According to r2SCAN+SOC, the orthorhombic YPd2Si (100) surface (Pnma) (10.9 Å film) has a N(E) within ~0.2 eV of EF of 0.557 states/eV per atom.
At the r2SCAN+SOC level, the (010) surface of ZrRuIn (Cmcm) (11.8 Å film) shows a N(E) within ~0.2 eV of EF of 0.801 states/eV per atom.